ThCr2Si2-type YIr2Si2 was studied in LDA, where its average DOS within approximately ±0.2 eV of the Fermi level equals 0.340 states/eV per atom.
Within LDA, the CoNiAl2(110) surface [P4/mmm, #123] (10.2 Å film) is found to have an average DOS within approximately ±0.2 eV of the Fermi level of 0.612 states/eV per atom and a maximum local spin moment of 0.002 Bohr magnetons.